First-principles data

HSE06 hybrid DFT run on α-GeSe (Pnma), Sr on Ge's site finished: single stable charge state of the dopant = 0.00 e
HSE06 hybrid DFT run on 4H-CSi (P63mc, no. 186), interstitial Rh atom, 4H polytype, charge 0, spin 1/2, about C1 symmetry, nucleus: Si with 4 C at 1.85 to 2.01 Å and 1 Rh at 2.30 Å, 1.93 Å from the atom with the most spin finished: local spin population from Voronoi analysis = -0.001 electrons, atomic s spin population ρs (PAW sphere) = -0.002 electrons, p-orbital spin population in the atom's PAW sphere = -0.006 electrons, atomic d spin population ρd (PAW sphere) = 0.005 electrons
r²SCAN on HSE06 geometries run on monoclinic ZrO2 (P21/c), C on O's site next to N on O's site, charge 0, spin 1/2, on the O site with 4 Zr at a mean 2.21 Å and the O site with 3 Zr at a mean 2.09 Å, about C1 symmetry, nucleus: Zr with 5 O at 2.05 to 2.20 Å, 1 N at 2.11 Å and 1 C at 2.17 Å, 2.11 Å from the atom with the most spin (remark: this charge is never the stable one; the sign means little, as η is near 1) finished: ⁹¹Zr quadrupole coupling constant CQ = -26.6 MHz
rev-vdW-DF2 run on α-cristobalite SiO2(101) with 4.9 single silanols per nm², band of the antisymmetric C-H stretch of CH3 bonded to C (6 modes per cell) at the reacting site after the step O-HfCl3* + tBuOH → O-HfCl2(OtBu)* + HCl (earlier: HfCl4 binds at O-H and loses Cl as HCl), 1.6 nm² cell (remark: the product may have lower forms) finished: mean bond distance of the stretching bonds = 1.102 Å
r2SCAN meta-GGA run on interstitial hydrogen close to the interface of a HfO2/SiO2 bilayer on (001)-oriented Si0.75Ge0.25 biaxially strained to the Si lattice constant, 0.1 Å into the Si0.75Ge0.25 from interface 1, the upper (001) face of Si0.75Ge0.25 against SiO2, bonded to 1 Ge + 1 Si at charge +1, bonded to 1 Si at charge -1 (remark: one site in one model; shallow levels aren't counted) finished: equilibrium trap charge state with the Fermi level at Ev of Si0.75Ge0.25 = 1 e, q (EF at Si0.75Ge0.25 CBM) = -1 e
rev-vdW-DF2 run on Mo(PF3)3* on Si-terminated Mo5Si3(110) (remark: this method missed its lab check) finished: formation energy taking Mo(s), HF(g), PH3(g) and H2(g) as the reference states = -7.15 eV
binary-encounter-Bethe (BEB) theory on G0W0 levels//ωB97X-D3(BJ) run on gaseous Te(tBu), name: (tert-butyl)tellurium (remark: not checked against measurements) finished: electron-impact total ionization cross section (TICS) at 8 eV = 0.0513 Å², electron-impact total ionization cross section (TICS) at 10 eV = 0.914 Å², electron-impact total ionization cross section (TICS) at 12 eV = 2.14 Å², electron-impact total ionization cross section (TICS) at 15 eV = 4.30 Å², electron-impact total ionization cross section (TICS) at 20 eV = 8.35 Å², electron-impact total ionization cross section (TICS) at 30 eV = 13.7 Å²
DFT (PBEsol) run on a single Au adatom on W(110) under 1.5% of biaxial tension (remark: the same calculation in r2SCAN+rVV10 missed its lab check on metal adatoms) finished: adatom adsorption energy E_ads (gas-phase atom as zero, negative if bound) = -4.195 eV
r2SCAN meta-GGA run on amorphous In-Zn-O with In:Zn = 2:1, H atom (neighbours Zn at 1.81 Å (which has 3 O), In at 1.85 Å (4 O); nearest O at 2.52 and 2.64 Å) at interstitial H (charge -1; as H on metal; nearest metals Zn at 1.8 Å, In at 1.9 Å, Zn at 2.3 Å, Zn at 2.9 Å and In at 3.5 Å) (remark: such values missed their lab check, which had only other elements; a learned potential made the glass; usually not the lowest form at this charge) finished: ²H QCC (C_Q) = 0.059 MHz, quadrupolar asymmetry parameter ηQ = 0.23
DD-r²SCAN run on wurtzite AlN, C-on-Al substitution, total magnetic moment 1 μB for q = -2 and 0 μB for q = -3, metastable configuration at q = -3 (remark: it has rearranged away from the named sites; one charge is never the lowest (negative U); such values missed their lab check) finished: reorganisation energy λ for q = -2, starting at the q = -3 equilibrium geometry = 1.33 eV, reorganisation energy λ for q = -3, starting at the q = -2 equilibrium geometry = 2.07 eV
r²SCAN+rVV10//rev-vdW-DF2 run on reaction Ru(cymene)(chd)* → Ru(cymene)* + chd* on Ru(0001) precovered with 3.8 NH per nm², 1.59 nm² cell, chd: 1,3-cyclohexadiene, cymene: p-cymene (remark: the same calculation in rev-vdW-DF2 missed its lab check on clean surfaces' barriers; the path may rise further; only an estimate, as no saddle converged) finished: reaction barrier measured from the adsorbed reactant = 1.16 eV
PBEsol on r²SCAN geometries run on TiSi2 (Cmcm), interstitial Mg (remark: not checked against measurements; it pushes an atom of Si off its site) finished: solution energy of Mg relative to bulk Mg = 4.99 eV
r2SCAN meta-GGA run on F-43m GaP containing 7.7×10²⁰ cm⁻³ of Ge_P defects (3.12% of P sites), neutral dopants arranged periodically, cell fixed to the undoped r2SCAN cell (remark: not checked against measurements) finished: average relative lattice constant change expected on relaxing the supercell = 0.142 %, Δa/a per unit doping concentration = 1.84 Å^3, calculated change in Eg due only to the lattice strain from the dopants = 0.007 eV
DD-PBE0 on HSE06 geometries run on theta-Al2O3, Hf-on-Al substitution paired with an O monovacancy, charge 0, spin 1/2, on the Al site with 6 O at a mean 1.93 Å and the O site with 3 Al at a mean 1.79 Å, about Cs symmetry, nucleus: Al with 3 O at 1.78 to 1.83 Å, 2.86 Å from the atom with the most spin, mean of 2 alike finished: ²⁷Al nuclear quadrupole coupling constant (NQCC) = 5.93 MHz, local spin population from Voronoi analysis = 0.132 electrons
RPBE-D3//r²SCAN+rVV10 run on acetylacetone (enol) adsorbed on β-Si3N4(0001) with 6.0 Cl and 6.0 NH per nm², molecular adsorbate, areal density 0.67 nm⁻² (remark: not checked against measurements) finished: energy of adsorption, negative when adsorption is favorable = -0.37 eV
binary-encounter-Bethe (BEB) theory on G0W0 levels//ωB97X-D3(BJ) run on gaseous Ti(OH), name: hydroxotitanium (remark: not checked against measurements; a ground state's spin is unsure) finished: electron-impact ionization rate constant (Maxwellian EEDF, Te = 2 eV) = 1.3e-15 m³/s, electron-impact ionization rate constant (Maxwellian EEDF, Te = 3 eV) = 5.7e-15 m³/s, electron-impact ionization rate constant (Maxwellian EEDF, Te = 5 eV) = 2.2e-14 m³/s, electron-impact ionization rate constant (Maxwellian EEDF, Te = 10 eV) = 7.3e-14 m³/s
RPBE run on platinum impurity at the CSL Σ5 (210)[001] symmetric tilt boundary in fcc iridium, areal solute density 1/0.83 nm⁻² (remark: the same calculation in r2SCAN missed its lab check) finished: E_seg at the most favorable segregation site, relative to a substitutional site in bulk Ir (negative if bound) = -0.48 eV
r2SCAN meta-GGA run on Hf0.5Zr0.5O2 + 6.25 at.% La + 3.12 at.% W (cation basis), orthorhombic Pbca, antipolar, σ = 0, single SQS configuration, Zr15Hf14La2WO64 (remark: not checked against measurements) finished: energy relative to the polar orthorhombic Pca2_1 phase = -11.4 meV per formula unit
r²SCAN with a full core hole run on amorphous 2:1:2 indium-gallium-zinc oxide, O atom (of a hydroxyl; neighbours Zn at 1.96 Å (which has 4 O), Zn at 1.96 Å (4 O), Zn at 2.19 Å (5 O); H at 0.978 Å; 0.98 Å from the defect) at interstitial H (charge +1; as a hydroxyl; nearest metals Zn at 2.4 Å, Zn at 2.5 Å, Zn at 2.5 Å, In at 2.6 Å and In at 3.0 Å) (remark: such values missed their lab check; a learned potential made the glass; includes a lasting rearrangement of the glass) finished: chemical shift of the O K absorption edge onset vs. the same atom with the defect absent = 1.78 eV, O K-edge XAS spectral centroid relative to that of the same atom in the absence of the defect = 1.00 eV
DFT (PBEsol) run on H-saturated Si(100)-2×1 (two H per dimer, one on each Si), band of the Si-N stretch of N bonded to two C and Si (mixed with the N-C stretch of CH3 bonded to N; N-C stretch of CH2 bonded to C and N; one mode per cell) at the reacting site after the step Si-H* + Hf(NEtMe)4 → Si-NEtMe* + HfH(NEtMe)3, cell covering 1.2 square nanometres (remark: the product may have lower forms) finished: harm. freq. = 668 cm-1
RPBE run on isolated In adatom on TiN(111) with F adsorbed at full coverage on the would-be N sites of the next layer, no chemical reaction with the support (remark: the same calculation in r2SCAN+rVV10 missed its lab check; an idealized termination) finished: energy required to remove the adatom from the surface to vacuum as a free atom = 0.74 eV
DFT (PBEsol) run on H-passivated Si0.5Ge0.5(100)-2×1 surface with one H atom per dimer atom, band of the symmetric C-H stretch of CH2 bonded to C and N (one mode per cell) at the reacting site after the step Si-H* + Hf(NEtMe)4 → Si-Hf(NEtMe)3* + HNEtMe, cell covering 1.2 square nanometres (remark: not checked against measurements; one random arrangement of the alloy; the product may have lower forms; rough, from few k-points) finished: infrared band strength per cell, summed over the two in-plane axes = 31 km/mol
rev-vdW-DF2 run on reaction Zr(CH3O)(MeCp)* → Zr(CH3O)* + (MeCp)* on Al-terminated D023-ZrAl3(110) (remark: this method missed its lab check; DFT didn't follow the whole path; the saddle is mainly another motion than the bond's breaking) finished: reaction barrier measured from the adsorbed reactant = 1.91 eV
transition-state theory on HSE06-D3(BJ)//r²SCAN+rVV10 run on fivefold-coordinated site on GaF3(01-12), ligand transfer F* + SOCl2 → Cl* + SOFCl, which hands Cl to a top Ga atom (originally bonded to 5 F), simulation cell with a 2.01 nm² cross-section parallel to the surface (remark: r2SCAN+rVV10 missed its lab check on barriers; the barrier may be largely the molecule's release from another site) finished: lg(r/s⁻¹) per free surface site at 250 °C, starting from the gas at a pressure of 1 Torr = 1.3, lg(r/s⁻¹) per free surface site at 350 °C, starting from the gas at a pressure of 1 Torr = 1.1, log10 of the rate coefficient in s⁻¹ for crossing the activation barrier from the adsorbed state, 150 °C = -0.4, log10 of the rate coefficient in s⁻¹ for crossing the activation barrier from the adsorbed state, 250 °C = 2.0, log10 of the rate coefficient in s⁻¹ for crossing the activation barrier from the adsorbed state, 350 °C = 3.7